We ran r²SCAN+rVV10 on K₄ZnAs₂ (space group R3̄m, no. 166) and found that its ρ is 2.47 g/cm^3, its energy above the convex hull of competing phases is -50 meV per atom and its cohesive energy (E_coh) is 2.21 eV/atom.
We ran r²SCAN+rVV10 on Ba₂BiI (space group R3̄m, no. 166) and found that its ρ is 5.50 g/cm^3, its energy above the convex hull of competing phases is -15 meV per atom and its cohesive energy (E_coh) is 3.70 eV/atom.
We ran r²SCAN on Heusler ScAu₂Al and found that its ρ is 11.01 g/cm^3, its energy above the convex hull of competing phases is 30 meV per atom, its cohesive energy (E_coh) is 4.35 eV/atom and its electronic density of states at the Fermi level N(EF) is 0.44 per eV per atom.
We ran r²SCAN+rVV10 on ZrAs (space group Fm3̄m, no. 225) and found that its ρ is 6.84 g/cm^3, its energy above the convex hull of competing phases is 63 meV per atom, its cohesive energy (E_coh) is 5.81 eV/atom and its electronic density of states at the Fermi level N(EF) is 0.50 per eV per atom.